the gas-phase dissociative ionization e⁻ + TaCl4(OiPr) → TaCl3(OiPr) + Cl⁺ + 2 e⁻ by B2GP-PLYP-D3(BJ)//ωB97X-D3(BJ) (remark: not checked against measurements) -> thermochemical threshold E_th(0 K) 16.92 eV